## KCeNiS₃ in #63
r2SCAN meta-GGA results
absolute value of eQV_zz/h at the nickel nucleus: 56.2 MHz
highest Ni NQR frequency: 28.8 MHz